Simulation summary

crystal, symmetry, method, result
Ga2Mg2Ba, No. 139, r2SCAN, avg. Bader charge (Ba) 1.17 e; avg. Bader charge (Mg) 1.32 e; avg. Bader charge (Ga) -1.90 e
Ti6Sr2O13, No. 12, r2SCAN+U, avg. Bader charge (Sr) 1.69 e; avg. Bader charge (Ti) 2.25 e; avg. Bader charge (O) -1.30 e
Ru5WZr2B2, No. 127, r2SCAN, avg. Bader charge (Zr) 1.72 e; avg. Bader charge (W) 0.70 e; avg. Bader charge (Ru) -0.67 e; avg. Bader charge (B) -0.38 e
Co2AgTlCl6, No. 15, r2SCAN+U+rVV10, avg. Bader charge (Tl) 0.77 e; avg. Bader charge (Ag) 0.64 e; avg. Bader charge (Co) 1.23 e; avg. Bader charge (Cl) -0.64 e
Au6PdBa2Si, No. 166, r2SCAN, avg. Bader charge (Ba) 1.42 e; avg. Bader charge (Pd) -0.22 e; avg. Bader charge (Au) -0.66 e; avg. Bader charge (Si) 1.33 e
PaRb2O4, No. 139, r2SCAN, avg. Bader charge (Rb) 0.86 e; avg. Bader charge (Pa) 2.94 e; avg. Bader charge (O) -1.16 e
PuNiRbBr6, No. 163, r2SCAN+U, avg. Bader charge (Rb) 0.88 e; avg. Bader charge (Ni) 1.06 e; avg. Bader charge (Pu) 1.96 e; avg. Bader charge (Br) -0.65 e
Ir5W4Mg, No. 123, r2SCAN, avg. Bader charge (Mg) 1.59 e; avg. Bader charge (W) 0.96 e; avg. Bader charge (Ir) -1.08 e
Hf3Sc13, No. 38, r2SCAN, avg. Bader charge (Sc) 0.64 e; avg. Bader charge (Hf) -2.59 e
Rh2PdRb2S4, No. 69, r2SCAN, avg. Bader charge (Rb) 0.83 e; avg. Bader charge (Pd) 0.25 e; avg. Bader charge (Rh) 0.33 e; avg. Bader charge (S) -0.64 e
antifluorite Na2Se, Fm-3m, r2SCAN+rVV10, avg. Bader charge (Na) 0.82 e; avg. Bader charge (Se) -1.65 e
HgCuAgSiS4, No. 82, r2SCAN, avg. Bader charge (Ag) 0.43 e; avg. Bader charge (Cu) 0.56 e; avg. Bader charge (Hg) 0.62 e; avg. Bader charge (Si) 2.64 e; avg. Bader charge (S) -1.06 e
Hg3SnO2F6, P-3m1, r2SCAN+rVV10, avg. Bader charge (Hg) 1.17 e; avg. Bader charge (Sn) 2.83 e; avg. Bader charge (O) -0.91 e; avg. Bader charge (F) -0.76 e
TiMgCu2Se4, No. 121, r2SCAN, avg. Bader charge (Cu) 0.45 e; avg. Bader charge (Mg) 1.65 e; avg. Bader charge (Ti) 1.67 e; avg. Bader charge (Se) -1.06 e
YO4N, No. 39, r2SCAN+rVV10, avg. Bader charge (Y) 2.26 e; avg. Bader charge (N) 0.92 e; avg. Bader charge (O) -0.79 e
C6H2Br2Cl3NO, No. 14, r2SCAN+rVV10, avg. Bader charge (C) 0.39 e; avg. Bader charge (H) 0.33 e; avg. Bader charge (O) -1.19 e; avg. Bader charge (N) -1.32 e; avg. Bader charge (Br) 0.01 e; avg. Bader charge (Cl) -0.16 e